{"formula": "rhombohedral N2SiZn", "sg": "#160", "case": "under +0.8% of biaxial strain in the (0001) plane (on the ordered crystal's own axes)", "xc": "PBE+D3(BJ)", "a [Å]": 3.084, "unit-cell parameter c [Å]": 15.50}
{"formula": "tetragonal Al2CoPt", "sg": "#123", "case": "substitutional Fe on the Co site (Fe(Co)), 1 in 8", "xc": "GGA-PBEsol", "a [Å]": 2.961, "unit-cell parameter c [Å]": 5.851, "mean dopant–neighbour distance over the 8 closest atoms [Å]": 2.476, "change in cell volume per atom [%]": -0.119}
{"formula": "GeSb2Te4", "case": "sheet", "xc": "GGA-PBEsol", "a [Å]": 4.206, "separation of the outermost nuclei along the surface normal [Å]": 10.73}
{"formula": "trigonal CdTe2Zn", "sg": "#156", "case": "substitutional Mn on the Zn site (Mn(Zn)), under +2% of biaxial strain in the (0001) plane, 25% Mn", "xc": "GGA-PBE", "a [Å]": 4.601, "unit-cell parameter c [Å]": 7.341, "mean dopant–neighbour distance over the 4 closest atoms [Å]": 2.772, "change in cell volume per atom [%]": 0.115}